Computed values

formula & case & theory & remark & transition level above valence band of amorphous InGaZn4O7 (-1/-2) [eV] \\
\hline
interstitial O near the a-HfO$_{2}$/a-InGaZn$_{4}$O$_{7}$ interface & 0.5 Å into the amorphous InGaZn4O7 from interface 1, bonded to 2 O at charge +2, bonded to 2 Hf + 1 Zn at charge -2 & TASK & one site in one model; a metastable level in HSE06; the glass itself may hold the carrier; includes a wider rearrangement of the stack; the defect moves or rebonds away from this site; the same calculation in HSE06 missed its lab check & 0.87 \\